Calculated properties

1. Ni2InSb (P21): MACE-MPA-0 (machine-learned potential) (remark: without LO-TO splitting) ω_max(Γ) 191 cm-1
2. KLaZr2O6 (Amm2): DFT-PBE hole effective mass (harmonic mean over directions) 1.394 m_e
3. CuGaBr4, ultrathin sheet: DFT-PBE VBM depth below vacuum 5.17 eV
4. Sr2ZrTiO6 (Amm2), external pressure of 6 GPa: DFT-r2SCAN theoretical min. direct gap 3.383 eV
5. Li2TaNbO6 (R3), external pressure of 8 GPa: DFT-r2SCAN εs 33.3
6. CsRbPb2I6 (P4/mmm): DFT-PBEsol CBM effective mass 0.15 m_e
7. Zr2Nb3N5 (I4/mmm): DFT-r2SCAN N(E) within ~0.2 eV of EF 0.397 states/eV per atom
8. BaAg2Ga (R-3m), biaxially strained by +1% in the (0001) plane: DFT-PBEsol cell length a 4.613 Å, lattice constant c 16.94 Å, density 6.745 g/cm^3, mean nearest-neighbour distance 2.854 Å, shortest Ag–neighbor distance in the first coordination shell 2.706 Å, longest Ag bond length in the first coordination shell 2.829 Å